First-principles data

Within r²SCAN, Sn4CdPbS2Te4 (Cm) is found to have a harmonic mean of the directional hole effective masses of 0.434 mₑ, a Voigt–Reuss–Hill shear modulus of 11.71 GPa, a polycrystalline Young's modulus (Hill) of 28.57 GPa, a ν_VRH of 0.220 and a vL (polycrystal) of 2.327 km/s.

Within PBEsol, PbSn2ZnS4 (Cm, no. 8) is found to have a harmonic mean of the directional hole effective masses of 0.370 mₑ, a Voigt–Reuss–Hill shear modulus of 18.16 GPa, a polycrystalline Young's modulus (Hill) of 46.53 GPa, a ν_VRH of 0.281 and a vL (polycrystal) of 3.287 km/s.

Within LDA, NaLi2TlI4 (Cmmm, no. 65) is found to have a harmonic mean of the directional hole effective masses of 0.906 mₑ and a frequency of the highest optical mode at Γ in the computed cell of 215.1 cm^-1.

Within vdW-DF2, As2S2Te (R3m, no. 160) is found to have a harmonic mean of the directional hole effective masses of 0.444 mₑ.

Within HLE17, ordered Al2S2Te0.5Se0.5 (Cm, no. 8) (remark: doubtful) is found to have a harmonic mean of the directional hole effective masses of 0.472 mₑ.

Within r²SCAN, Sb3GaP4 (P3m1, no. 156) is found to have a harmonic mean of the directional hole effective masses of 0.307 mₑ.

Within r²SCAN, RaPbWO6 (P312, no. 149) (remark: doubtful) is found to have a harmonic mean of the directional hole effective masses of 2.192 mₑ.

Within MS-PBEl, BeZnGe2P2As2 (P1, no. 1) is found to have a harmonic mean of the directional hole effective masses of 0.230 mₑ and a mixing energy relative to BeGePAs and ZnGePAs in the Cc structure of 10.29 meV per atom.